First-principles data

r²SCAN gives La2Ir4Ga3Sn (P-4m2) a Fermi-level DOS including spin-orbit effects of 0.50 per eV per atom.